DFT results

We ran TPSS on ScNbCN in P-6m2 (remark: doubtful: it includes the strain energy of another functional's geometry) and found that its enthalpy of formation is -1.2 eV per atom. When scheelite-type calcium selenate is calculated with HSE06@PBE, the calculated minimum direct energy gap is 5.699 eV.